| compound | space group | method | result |
|---|---|---|---|
| YAgHg2F8 | I4/mmm | r2SCAN | density ρ 7.31 g/cm³; E_coh 3.72 eV atom⁻¹ |
| MnCo5Al4 | R-3m | r2SCAN | density ρ 6.66 g/cm³; energy above the convex hull of competing phases 12 meV atom⁻¹; E_coh 4.58 eV atom⁻¹; electronic DOS g(EF) 0.46 per eV per atom |